| Compound | Space group | Case | observed | Functional | Remark | Result |
|---|---|---|---|---|---|---|
| Ti5In4 | - | (110)-oriented film, about 7 Å thick | - | SCAN+rVV10 | - | DOS within ~0.2 eV of E_F 1.142 states/eV per atom |
| Rb2GeClI2Br | Immm | - | - | DFT-r2SCAN | - | elastic Debye temperature θ_D 143.4 K |
| Ba2LaTaO6 | R-3 | neutral antisite La on the Ba sublattice, 30-atom cell | - | DFT-PBEsol | - | theoretical largest E_g near the Fermi energy 3.678 eV; theoretical highest occupied to lowest unoccupied eigenvalue gap 0.000 eV |
| CaF2 | Fm-3m | (311) surface, 9.8 Å film | CaF2 (Fm-3m): surface energy = 0.45 J/m² (experimental) | DFT-HSE06 | - | E_surf 0.94 J m-2 |
| Sr5Al5Sn | P-6m2 | neutral Al monovacancy (6-fold site), 44-atom cell | - | DFT-r2SCAN | - | mean outward relaxation of the nearest neighbours around the defect 0.008 Å; maximum host-atom displacement 0.367 Å |
| (001) BaPtGa surface | P213 | 3.4 Å film | - | AM05 | doubtful | DOS within ~0.2 eV of E_F 0.752 states/eV per atom |
| CuInSTe | Cc | - | - | PBEsol+D3 | - | theoretical largest E_g near the Fermi energy 0.237 eV; theoretical highest occupied to lowest unoccupied eigenvalue gap 0.237 eV |
| Na2BiInSe4 | P2/m | neutral Na vacancy (site 2 of 2), 32-atom cell | - | DFT-PBEsol | doubtful | M_tot per cell 0.388 Bohr magnetons; maximum spin magnetic moment on a single atom 0.028 Bohr magnetons |
| ReSTe | F-43m | substitutional W on the Re site, 1 in 16 | - | DFT-HSE06 | doubtful: it includes the strain energy of another functional's geometry | substitutional energy -0.40 eV |
| (11-20) ScInS2 surface | R-3m | 3.7 Å film | - | DFT-r2SCAN | - | electron affinity 3.40 eV |
| BeSiSb2 | I-42d | - | - | DFT-HSE06 | doubtful: it includes the strain energy of another functional's geometry | ΔE_f 0.02 eV atom⁻¹ |
| SrIrCuO5 | C2/c | (110) surface, 10.1 Å film | - | DFT-r2SCAN | - | E_vac − E_F 4.76 eV |
| VNi2Ga | I4/mmm | - | - | MGGAC | - | DOS within ~0.2 eV of E_F 0.736 states/eV per atom; ⟨v_F⟩ 2.488 10⁵ m/s |
| (110) Au2GaSn2 surface | Cmc21 | 8.1 Å film | - | DFT-HSE06 | - | DOS within ~0.2 eV of E_F 0.313 states/eV per atom |
| Rh3Cu3S8 | R-3m | neutral Rh-on-Cu antisite (4-fold site), 28-atom cell | - | optB88-vdW | - | DOS within ~0.4 eV of E_F 0.586 states/eV per atom |
| CaYNi2As2 | P-3m1 | Sb substituting for As, 12.5% Sb | - | DFT-PBEsol | - | DOS within ~0.4 eV of E_F 0.558 states/eV per atom |
| Sr3Pd4Sb4 | Pmmm | neutral antisite Sb on the Pd sublattice (site 2 of 3), 33-atom cell | - | rev-vdW-DF2 | - | DOS within ~0.4 eV of E_F 0.388 states/eV per atom |
| (101) Au5Ag4Ge surface | P4/mmm | 11.4 Å film | - | DFT-HSE06 | doubtful: it includes the strain energy of another functional's geometry | E_surf 0.87 J m-2 |
| Sr2LaCu9 | C2/m | substitutional Zn on the Cu site (site 3 of 3), 1 in 27 | - | r²SCAN+SOC | doubtful: it includes the strain energy of another functional's geometry | substitutional energy -0.34 eV |
| ZrCrGe | P-62m | (10-10) surface, 17.5 Å film | - | DFT-r2SCAN | - | DOS within ~0.2 eV of E_F 0.535 states/eV per atom; spin polarization near E_F -11.54 %; maximum spin magnetic moment on a single atom 3.303 Bohr magnetons |
| (001) MgV5Ru6 surface | Immm | 12.6 Å film | - | DFT-HSE06 | doubtful: it includes the strain energy of another functional's geometry | E_surf 2.87 J m-2 |
| MgIrP | Pnma | - | - | DFT-r2SCAN | - | a-axis lattice constant 6.386 Å; cell length b 3.887 Å; c-axis lattice parameter 7.157 Å |
| GaAlS3 | Cmc21 | - | - | r²SCAN+D3(BJ) | - | hole eff. mass (directional harmonic avg.) 1.054 m0 |
| PdAl4Si | R-3m | - | - | DFT-r2SCAN | - | a-axis lattice constant 4.222 Å; c-axis lattice parameter 20.34 Å; mass per unit volume 3.847 g/cc; average nearest-neighbor distance 2.515 Å; minimum interatomic distance 2.465 Å |